Calculated properties

ZrNiSn half-Heusler by r²SCAN+rVV10 → density 7.88 g cm⁻³, decomposition energy ΔEd (compound minus competing phases) -191 meV per atom, cohesive energy (E_coh) 5.56 eV/atom [expt.: density 7.81 g/cm³ (MgAgAs type, X-ray density, X-ray powder diffraction)]
Y₃ScO₆ (Ia3̄, No. 206) by DFT (r2SCAN) → density 4.79 g cm⁻³, decomposition energy ΔEd (compound minus competing phases) 29 meV per atom, cohesive energy (E_coh) 7.19 eV/atom
LiY₂₇B₅₃ (P6̄m2, No. 187) by DFT (r2SCAN) → density 4.98 g cm⁻³, decomposition energy ΔEd (compound minus competing phases) 28 meV per atom, cohesive energy (E_coh) 6.03 eV/atom, electronic DOS g(EF) 0.33 per eV per atom
Cu₄AuZn (P2₁/m, No. 11) by DFT (r2SCAN) → density 11.17 g cm⁻³, decomposition energy ΔEd (compound minus competing phases) 8 meV per atom, cohesive energy (E_coh) 3.48 eV/atom, electronic DOS g(EF) 0.27 per eV per atom